Computed values

An O atom (in C2H5O; bonded to C, and to Hf of the surface; accepting an H bond from O) of reacted EtOH (split into C2H5O (on Hf) and H (on O)) on pristine am-HfO$_2$ surface (adsorbate coverage of 0.84 per nm²) was studied in HSE06 ΔSCF on r2SCAN+rVV10 geometries (remark: not checked against measurements; one small patch, and a learned potential made the glass; other products may be lower), where its ΔE$_B$ O 1s relative to gas-phase EtOH O bonded to H and C equals -2.40 eV.